{"compound": "bare Ge(100), with buckled dimers (p(2×2))", "system": "reaction MoO2Cl2 → MoO2Cl* + Cl* (dissociative adsorption), 1.28 nm² cell", "method": "r2SCAN+rVV10", "length of the new Mo-Ge bond in the product [Å]": 2.55, "length of the new Cl-Ge bond in the product [Å]": 2.18}